When a C atom (in C6H14N; bonded to 3 H and C; C-C 1.53 Å; one of 2 alike) of the adsorbed product of the step SiH3(NiPr2) → SiH3* + NiPr2* on clean AlN(10-10) (1.08 nm⁻² coverage) is calculated with PBEsol ΔSCF on r2SCAN+rVV10 geometries (remark: its lab check passed, but had no case like this; the product may have lower forms), the C 1s core-level binding energy (CLBE, from the surface's pre-adsorption vacuum level, aligned to one measured peak) is 290.01 eV.
We ran PBEsol ΔSCF on r2SCAN+rVV10 geometries on a C atom (in C8H13Pt; bonded to 3 H and C) of the adsorbed product of the step Pt(MeCp)Me3 → Pt(MeCp)Me2* + Me* on Rh(111) (clean surface) (1.01 nm⁻² coverage) (remark: its lab check passed, but had no case like this; the product may have lower forms) and found that its EB(C 1s) (EF = 0, calibrated to one experimental line) is 284.36 eV.
We ran PBEsol ΔSCF on r2SCAN+rVV10 geometries on a C atom (in a molecule with no bond to the surface; bonded to 3 H and C; one of 3 alike) of intact adsorbed AlEt3 on Ru(0001)-(1×1)-H with H in all fcc hollows (0.99 nm⁻² coverage) (remark: its lab check passed, but had no case like this) and found that its EB(C 1s) (EF = 0, calibrated to one experimental line) is 283.77 eV.
We ran HSE06 ΔSCF on r2SCAN+rVV10 geometries on a C atom (in C4H10AlO; bonded to 3 H and Al) of the adsorbed product of the step N-H* + AlMe2(OiPr) → N-AlMe(OiPr)* + CH4 on (101) face of alpha-cristobalite (SiO2) bearing 4.9 NH2 groups per square nanometer (0.61 nm⁻² coverage) (remark: its lab check passed, but had no case like this; one of several forms of this termination; the surface is metastable, as it has a lower form; the product may have lower forms) and found that its C 1s core-level binding energy (CLBE, from the surface's pre-adsorption vacuum level, aligned to one measured peak) is 287.88 eV.
When a C atom (in C11H10Co2O5; bonded to 2 C and 2 Co) of the adsorbed product of the step CCTBA → CO* + C11H10Co2O5* (CCTBA dissociates at its Co-C bond) on bare α-Al2O3(0001) (coverage 0.73 per nm²) is calculated with HSE06 ΔSCF on r2SCAN+rVV10 geometries (remark: its lab check passed, but had no case like this; the product may have lower forms), the C 1s core-level binding energy (CLBE, from the surface's pre-adsorption vacuum level, aligned to one measured peak) is 289.72 eV.
We ran PBEsol ΔSCF on r2SCAN+rVV10 geometries on a C atom (bonded to 3 H and C; one of 6 alike) of intact adsorbed W(NtBu)2(NMe2)2 on clean MgO(100) (0.57 nm⁻² coverage) (remark: its lab check passed, but had no case like this) and found that its C 1s core-level binding energy (CLBE, from the surface's pre-adsorption vacuum level, aligned to one measured peak) is 289.23 eV.
When a C atom (in C5H7O2; bonded to H and 2 C) of reacted acetylacetone (enol) (split into C5H7O2 (on Ti) and H (on O)) on bare rutile TiO2(110) (coverage 0.87 per nm²) is calculated with r2SCAN ΔSCF on r2SCAN+rVV10 geometries (remark: other products may be lower), the C 1s core-level binding energy (CLBE, from the surface's pre-adsorption vacuum level, aligned to one measured peak) is 290.07 eV.
We ran RPBE ΔSCF on r2SCAN+rVV10 geometries on a C atom (in C11H10Co2O5; bonded to H, C and 2 Co) of the adsorbed product of the step CCTBA → CO* + C11H10Co2O5* (CCTBA dissociates at its Co-C bond) on Ir(111) (clean surface) (0.98 nm⁻² coverage) (remark: its lab check passed, but had no case like this; the product may have lower forms; a charge-transfer final state, so the main line may lie higher) and found that its EB(C 1s) (EF = 0, calibrated to one experimental line) is 283.41 eV.
We ran HSE06 ΔSCF on r2SCAN+rVV10 geometries on a C atom (bonded to H and 2 C; one of 4 alike) of intact adsorbed benzene on bare Ge(100), with buckled dimers (p(2×2)) (coverage 0.78 per nm²) and found that its C 1s core-level binding energy (CLBE, from the surface's pre-adsorption vacuum level, aligned to one measured peak) is 288.79 eV.
When a C atom (bonded to 3 H and C; C-C 1.52 Å) of intact adsorbed iPrOH on bare bixbyite In2O3(111) (coverage 0.56 per nm²) is calculated with PBEsol ΔSCF on r2SCAN+rVV10 geometries, the C 1s core-level binding energy (CLBE, from the surface's pre-adsorption vacuum level, aligned to one measured peak) is 290.14 eV.
When a C atom (bonded to H and 2 C, and to Mo of the surface; C-C 1.46 to 1.47 Å, C-surface Mo 2.45 Å) of intact adsorbed (benzene)(1,3-cyclohexadiene)ruthenium on Mo(110) (clean surface) (0.89 nm⁻² coverage) is calculated with PBEsol ΔSCF on r2SCAN+rVV10 geometries (remark: its lab check passed, but had no case like this; partly dissociated, with a bond stretched by over 18%), the EB(C 1s) (EF = 0, calibrated to one experimental line) is 284.55 eV.
When a C atom (bonded to 3 H, and to Hf of the surface) of intact adsorbed InMe3 on F-terminated m-HfO2(-111) (18.3 F nm⁻²) (0.76 nm⁻² coverage) is calculated with HSE06 ΔSCF on r2SCAN+rVV10 geometries (remark: its lab check passed, but had no case like this; the surface is metastable, as it has a lower form; partly dissociated, with a bond stretched by over 18%; at best metastable, as a reacted form is lower; a bond of the surface opens), the C 1s core-level binding energy (CLBE, from the surface's pre-adsorption vacuum level, aligned to one measured peak) is 290.06 eV.
We ran r2SCAN ΔSCF on r2SCAN+rVV10 geometries on a C atom (in C2H5; bonded to 2 H and C, and to Zr of the surface; C-C 1.53 Å, C-surface Zr 2.39 Å) of the adsorbed product of the step ZnEt* → Zn* + Et* (earlier: ZnEt2 dissociates at its bond to Et) on bare monoclinic ZrO2(-111) (coverage 0.75 per nm²) (remark: its lab check passed, but had no case like this; the product may have lower forms) and found that its C 1s core-level binding energy (CLBE, from the surface's pre-adsorption vacuum level, aligned to one measured peak) is 288.10 eV.
We ran HSE06 ΔSCF on r2SCAN+rVV10 geometries on a C atom (in C4H13N2Si; bonded to 3 H and C; one of 3 alike) of the adsorbed product of the step N-SiH2(NHtBu)* + NH2 → N-SiH(NH2)(NHtBu)* + H (earlier: SiH2(NHtBu)2 binds at N-H and loses NHtBu as tBuNH2) on (0001)-oriented β-Si3N4 with surface concentrations of 6.0 × 10¹⁴ NH2/cm² and 6.0 × 10¹⁴ NH/cm² (0.67 nm⁻² coverage) (remark: its lab check passed, but had no case like this; the product may have lower forms) and found that its C 1s core-level binding energy (CLBE, from the surface's pre-adsorption vacuum level, aligned to one measured peak) is 289.12 eV.
When a C atom (in C3H7O; bonded to H, O and 2 C) of reacted iPrOH (split into C3H7O (on Ta) and H (on Ta)) on bare θ-TaN(0001), ending in Ta (1.12 nm⁻² coverage) is calculated with RPBE ΔSCF on r2SCAN+rVV10 geometries (remark: its lab check passed, but had no case like this; the surface is metastable, as it has a lower form; other products may be lower), the EB(C 1s) (EF = 0, calibrated to one experimental line) is 286.51 eV.
We ran r2SCAN ΔSCF on r2SCAN+rVV10 geometries on a C atom (in C4H10Al; bonded to 2 H, C and Al; one of 2 alike) of reacted AlEt3 (split into C4H10AlF (with F from the slab, on F) and C2H5 (on Si)) on Si(100)-(2×1) with two F atoms per dimer, one at each end (0.85 nm⁻² coverage) (remark: its lab check passed, but had no case like this; other products may be lower) and found that its C 1s core-level binding energy (CLBE, from the surface's pre-adsorption vacuum level, aligned to one measured peak) is 288.93 eV.
We ran r2SCAN ΔSCF on r2SCAN+rVV10 geometries on a C atom (in C6H18N3Sn; bonded to 3 H and N; one of 6 alike) of reacted Sn(NMe2)4 (split into C6H18N3Sn (on Cu) and C2H6N (on Cu)) on bare Cu(100) (coverage 0.99 per nm²) (remark: its lab check passed, but had no case like this; other products may be lower) and found that its EB(C 1s) (EF = 0, calibrated to one experimental line) is 285.36 eV.
We ran r2SCAN ΔSCF on r2SCAN+rVV10 geometries on a C atom (in CF; bonded to F, and to 3 Co of the surface) of reacted CF2 (split into CF (on Co) and F (on Co)) on Co(0001) (clean surface) (1.19 nm⁻² coverage) (remark: its lab check passed, but had no case like this; other products may be lower) and found that its EB(C 1s) (EF = 0, calibrated to one experimental line) is 284.78 eV.
We ran r2SCAN ΔSCF on r2SCAN+rVV10 geometries on a C atom (bonded to 2 O and C, and to C of the surface) of intact adsorbed acetic acid on non-passivated (11-20) surface of 4H-SiC (0.93 nm⁻² coverage) (remark: at best metastable, as a reacted form is lower) and found that its C 1s core-level binding energy (CLBE, from the surface's pre-adsorption vacuum level, aligned to one measured peak) is 293.48 eV, its C 1s BE shift from the substrate signal is 5.67 eV, its ΔBE_initial(C 1s) vs. substrate peak is 4.55 eV and its core-hole screening contribution to the C 1s BE shift relative to the substrate signal is 1.12 eV.
When a C atom (in C4H10Ga; bonded to 3 H and C; one of 2 alike) of reacted GaEt3 (split into C4H10Ga (on O) and C2H5 (on Zn)) on hydroxylated wurtzite ZnO(0001), with 5.6 bridging OH per nm² (coverage 0.92 per nm²) is calculated with PBEsol ΔSCF on r2SCAN+rVV10 geometries (remark: its lab check passed, but had no case like this; the slab has an unscreened polarization field; the slab's own field lowers the top's lines by roughly 0.2 eV against the substrate's; other products may be lower), the C 1s core-level binding energy (CLBE, from the surface's pre-adsorption vacuum level, aligned to one measured peak) is 288.04 eV.
We ran RPBE ΔSCF on r2SCAN+rVV10 geometries on a C atom (bonded to 3 H and B, and to Ti of the surface; one of 2 alike) of intact adsorbed BMe3 on bare TiN(100) (coverage 0.86 per nm²) (remark: its lab check passed, but had no case like this; the hole is probably overscreened in this small cell) and found that its EB(C 1s) (EF = 0, calibrated to one experimental line) is 284.62 eV.
When a C atom (in C5MoO5; bonded to O and Mo) of reacted Mo(CO)6 (split into C5MoO5 (on Pd) and CO (on Pd)) on Pd(111) (clean surface) (0.95 nm⁻² coverage) is calculated with r2SCAN ΔSCF on r2SCAN+rVV10 geometries (remark: its lab check passed, but had no case like this; other products may be lower; a charge-transfer final state, so the main line may lie higher), the EB(C 1s) (EF = 0, calibrated to one experimental line) is 285.57 eV.
We ran HSE06 ΔSCF on r2SCAN+rVV10 geometries on a C atom (in C2H5; bonded to 2 H and C, and to Ga of the surface) of reacted AlEt3 (split into C4H10Al (on Ga and O) and C2H5 (on Ga)) on pristine (010) facet of β-phase Ga2O3 (0.73 nm⁻² coverage) (remark: its lab check passed, but had no case like this; the surface is metastable, as it has a lower form; other products may be lower) and found that its C 1s core-level binding energy (CLBE, from the surface's pre-adsorption vacuum level, aligned to one measured peak) is 289.40 eV.
We ran r2SCAN ΔSCF on r2SCAN+rVV10 geometries on a C atom (bonded to H and 2 C, and to W of the surface; one of 2 alike) of intact adsorbed Pt(MeCp)Me3 on W(110) (clean surface) (0.88 nm⁻² coverage) (remark: its lab check passed, but had no case like this; partly dissociated, with a bond stretched by over 18%; at best metastable, as a reacted form is lower) and found that its EB(C 1s) (EF = 0, calibrated to one experimental line) is 283.64 eV.